[r2SCAN+rVV10] spinel zinc aluminum selenide: hydrogenic donor ionization energy ED = 52.5 meV, hydrogenic donor radius = 11.6 angstrom, ε_static (point-charge screening) = 11.7
[DFT (r2SCAN)] Mo11CoSi24 (P1): heat of formation = -0.37 eV per atom
[r2SCAN+rVV10] LaBiO3 (R3c): bulk modulus B = 63 GPa
[DFT (r2SCAN)] strontium metavanadate(100) surface (Pnma): surface energy per unit area = 0.60 J/m²
[HSE06 with spin-orbit coupling where it matters, over all directions] SrTm2O4 (Pnma) (remark: without spin-orbit coupling): CBM effective mass = 0.70 m₀
[HSEsol] Ba4Sn11RuO16 (P1): density = 6.17 g cm⁻³, E_hull (compound itself excluded from the hull) = 207 meV per atom
[r2SCAN+rVV10] Cs4KBi4 (C2/m): heat of formation = -0.52 eV per atom
[DFT (r2SCAN)] ZrTi2(10-12) surface (P6/mmm): electron work function = 3.65 eV